Computed values

Ga2O3 (R-3c), corundum-type structure, in shear on (0001) along [1-100], other stresses relaxed | DFT-r2SCAN | Ga-O bond length (most elongated bond of this type) under a shear strain of 14.9% 2.360 Å | Ga-O bond length (most elongated bond of this type) under a shear strain of 15.8% 2.386 Å | Ga-O bond length (most elongated bond of this type) under a shear strain of 17.5% 2.442 Å | Ga-O bond length (most elongated bond of this type) under a shear strain of 21% 2.564 Å | Ga-O bond length (most elongated bond of this type) under a shear strain of 24.5% 2.692 Å | Ga-O bond length (most elongated bond of this type) under a shear strain of 28% 2.826 Å